We ran DFT-r2SCAN on Si$_{16}$Tc$_{15}$Th$_{8}$ (No. 115) (treated as non-magnetic) and found that its ρ$_{calc}$ is 8.87 g/cm^3, its atomisation energy per atom is 6.21 eV per atom and its N(E$_{F}$) is 0.784 per eV per atom. When As$_{6}$Sn$_{5}$Sr$_{4}$ (No. 156) is calculated with r²SCAN+rVV10, the ρ$_{calc}$ is 5.38 g/cm^3, the E$_{hull}$ (compound itself excluded from the hull) is 73 meV per atom, the atomisation energy per atom is 3.64 eV per atom and the N(E$_{F}$) is 0.20 per eV per atom. When BiSb$_{2}$Sn (No. 160) is calculated with r²SCAN+rVV10, the ρ$_{calc}$ is 7.59 g/cm^3, the E$_{hull}$ (compound itself excluded from the hull) is 50 meV per atom, the atomisation energy per atom is 2.87 eV per atom and the N(E$_{F}$) is 0.45 per eV per atom. We ran DFT-r2SCAN on enargite-type copper selenophosphate and found that its ρ$_{calc}$ is 5.48 g/cm^3, its E$_{hull}$ (compound itself excluded from the hull) is -18 meV per atom and its atomisation energy per atom is 3.36 eV per atom. When Mg$_{2}$O$_{16}$PbSnTeZn$_{7}$ (No. 20) is calculated with DFT-r2SCAN, the ρ$_{calc}$ is 6.27 g/cm^3, the E$_{hull}$ (compound itself excluded from the hull) is 19 meV per atom and the atomisation energy per atom is 4.13 eV per atom. When AlO(OH) (phase not stated) is measured, the density is 3.01 g/cm³. We ran DFT-r2SCAN on AlO(OH) (Pnma) and found that its ρ$_{calc}$ is 3.32 g/cm^3, its E$_{hull}$ (compound itself excluded from the hull) is 37 meV per atom and its atomisation energy per atom is 5.36 eV per atom. We ran DFT-PBEsol on AuC$_{2}$Nb$_{2}$STa (No. 160) and found that its ρ$_{calc}$ is 10.66 g/cm^3, its E$_{hull}$ (compound itself excluded from the hull) is 33 meV per atom and its N(E$_{F}$) is 0.52 per eV per atom. When AgBa$_{8}$F$_{8}$Li$_{3}$Na$_{4}$Te$_{8}$ (No. 111) is calculated with r²SCAN+rVV10, the ρ$_{calc}$ is 5.04 g/cm^3, the E$_{hull}$ (compound itself excluded from the hull) is 29 meV per atom and the atomisation energy per atom is 4.32 eV per atom. We ran DFT-r2SCAN on Hf2Ta5W2N10 (Pmm2) and found that its ρ$_{calc}$ is 12.91 g/cm^3, its E$_{hull}$ (compound itself excluded from the hull) is 137 meV per atom, its atomisation energy per atom is 7.31 eV per atom and its N(E$_{F}$) is 0.15 per eV per atom. When Cr3Nb9S16 (P-3m1) is calculated with DFT-r2SCAN, the ρ$_{calc}$ is 5.07 g/cm^3, the E$_{hull}$ (compound itself excluded from the hull) is 31 meV per atom, the atomisation energy per atom is 5.36 eV per atom and the N(E$_{F}$) is 0.24 per eV per atom. When Ba$_{3}$Cl$_{2}$H$_{4}$Li$_{2}$O (No. 139) is calculated with DFT-r2SCAN, the ρ$_{calc}$ is 4.00 g/cm^3, the E$_{hull}$ (compound itself excluded from the hull) is 58 meV per atom and the atomisation energy per atom is 3.53 eV per atom. We ran DFT-r2SCAN on Sc7Pd39BeSn8Si (Imm2) and found that its ρ$_{calc}$ is 9.55 g/cm^3, its E$_{hull}$ (compound itself excluded from the hull) is 49 meV per atom, its atomisation energy per atom is 4.64 eV per atom and its N(E$_{F}$) is 0.22 per eV per atom. We ran DFT-r2SCAN on CeO$_{6}$Sr$_{4}$ (No. 167) and found that its ρ$_{calc}$ is 5.27 g/cm^3, its E$_{hull}$ (compound itself excluded from the hull) is 119 meV per atom and its atomisation energy per atom is 5.65 eV per atom. We ran r²SCAN+rVV10 on La32PdTe23 (I-4) (no spin) and found that its ρ$_{calc}$ is 7.07 g/cm^3, its atomisation energy per atom is 5.03 eV per atom and its N(E$_{F}$) is 0.612 per eV per atom. We ran DFT-r2SCAN on CaCr$_{3}$Na$_{4}$O$_{12}$ (No. 206) and found that its ρ$_{calc}$ is 3.01 g/cm^3, its E$_{hull}$ (compound itself excluded from the hull) is 20 meV per atom and its atomisation energy per atom is 4.73 eV per atom. We ran DFT-r2SCAN on Zn6Al10B (R3m) and found that its ρ$_{calc}$ is 4.37 g/cm^3, its E$_{hull}$ (compound itself excluded from the hull) is 93 meV per atom, its atomisation energy per atom is 2.91 eV per atom and its N(E$_{F}$) is 0.28 per eV per atom. When CClN$_{3}$Y$_{2}$ (No. 65) is calculated with DFT-r2SCAN, the ρ$_{calc}$ is 4.05 g/cm^3, the E$_{hull}$ (compound itself excluded from the hull) is -15 meV per atom and the atomisation energy per atom is 6.08 eV per atom. When HgN$_{2}$Zr$_{3}$ (No. 194) is calculated with DFT-r2SCAN, the ρ$_{calc}$ is 8.93 g/cm^3, the atomisation energy per atom is 5.90 eV per atom and the N(E$_{F}$) is 0.232 per eV per atom. We ran DFT-r2SCAN on ordered W$_{0.5}$Mo$_{0.5}$O$_{3}$ (No. 174) and found that its ρ$_{calc}$ is 5.07 g/cm^3, its E$_{hull}$ (compound itself excluded from the hull) is 86 meV per atom and its atomisation energy per atom is 5.94 eV per atom. When Al$_{5}$Ti$_{3}$ (No. 47) is calculated with DFT-r2SCAN, the ρ$_{calc}$ is 3.66 g/cm^3, the E$_{hull}$ (compound itself excluded from the hull) is 14 meV per atom, the atomisation energy per atom is 4.45 eV per atom and the N(E$_{F}$) is 0.52 per eV per atom. When copper(I) antimonide (No. 129) is calculated with DFT-r2SCAN, the ρ$_{calc}$ is 7.78 g/cm^3, the E$_{hull}$ (compound itself excluded from the hull) is 84 meV per atom, the atomisation energy per atom is 3.47 eV per atom and the N(E$_{F}$) is 0.29 per eV per atom. When Pd$_{3}$Tl (No. 194) is calculated with DFT-r2SCAN, the ρ$_{calc}$ is 13.10 g/cm^3, the E$_{hull}$ (compound itself excluded from the hull) is 28 meV per atom, the atomisation energy per atom is 3.82 eV per atom and the N(E$_{F}$) is 0.46 per eV per atom. We ran DFT-r2SCAN on ZnFeCr4O8 (F-43m) and found that its ρ$_{calc}$ is 5.24 g/cm^3, its E$_{hull}$ (compound itself excluded from the hull) is 5 meV per atom and its atomisation energy per atom is 5.27 eV per atom. When CuSc4Nb5O20 (P2/c) is calculated with DFT-r2SCAN, the ρ$_{calc}$ is 4.98 g/cm^3, the E$_{hull}$ (compound itself excluded from the hull) is 23 meV per atom and the atomisation energy per atom is 6.69 eV per atom. As measured, Ta2O5 (orthorhombic) has a density of 8 g/cm³. As measured, Ta2O5 (phase not stated) has a cohesive energy of 7.16 eV per atom (atomization enthalpy at 298 K, from measured heats, thermochemical cycle). When λ-tantalum(V) oxide (No. 55) is calculated with DFT-r2SCAN, the ρ$_{calc}$ is 8.50 g/cm^3, the E$_{hull}$ (compound itself excluded from the hull) is 21 meV per atom and the atomisation energy per atom is 7.33 eV per atom. We ran r²SCAN+rVV10 on CsRb$_{2}$SSe$_{3}$V (No. 36) and found that its ρ$_{calc}$ is 3.77 g/cm^3, its E$_{hull}$ (compound itself excluded from the hull) is 64 meV per atom and its atomisation energy per atom is 3.59 eV per atom. When Cu$_{2}$NiSn$_{3}$ (No. 194) is calculated with DFT-r2SCAN, the ρ$_{calc}$ is 8.35 g/cm^3, the E$_{hull}$ (compound itself excluded from the hull) is 11 meV per atom, the atomisation energy per atom is 3.75 eV per atom and the N(E$_{F}$) is 0.33 per eV per atom. When BaBe$_{13}$ (No. 127) is calculated with DFT-r2SCAN, the ρ$_{calc}$ is 2.66 g/cm^3, the E$_{hull}$ (compound itself excluded from the hull) is 146 meV per atom, the atomisation energy per atom is 3.53 eV per atom and the N(E$_{F}$) is 0.20 per eV per atom. We ran DFT-r2SCAN on K$_{2}$Nb$_{3}$S$_{6}$ (No. 193) and found that its ρ$_{calc}$ is 3.83 g/cm^3, its E$_{hull}$ (compound itself excluded from the hull) is -15 meV per atom, its atomisation energy per atom is 4.97 eV per atom and its N(E$_{F}$) is 0.30 per eV per atom. When TiPtSi (F-43m) is calculated with DFT-r2SCAN, the ρ$_{calc}$ is 8.91 g/cm^3, the E$_{hull}$ (compound itself excluded from the hull) is 12 meV per atom and the atomisation energy per atom is 6.07 eV per atom. We ran r²SCAN+rVV10 on O$_{14}$PdRe$_{2}$TeZn$_{2}$ (No. 163) and found that its ρ$_{calc}$ is 6.10 g/cm^3, its E$_{hull}$ (compound itself excluded from the hull) is 3 meV per atom and its atomisation energy per atom is 4.74 eV per atom. When BaHfPSb (No. 129) is calculated with r²SCAN+rVV10, the ρ$_{calc}$ is 6.31 g/cm^3, the E$_{hull}$ (compound itself excluded from the hull) is 178 meV per atom, the atomisation energy per atom is 4.99 eV per atom and the N(E$_{F}$) is 0.13 per eV per atom.